Computed values

compound; symmetry; theory; remark; enthalpy of mixing ΔH_mix from the Imm2 end members PbCd₂S₃ and PbCd₂Se₃ [meV atom⁻¹]
monoclinic PbCd₂SeS₂; Cm; PET-OMAD-S (machine-learned potential); doubtful: the cell and its end members may not have kept one structure; -0.997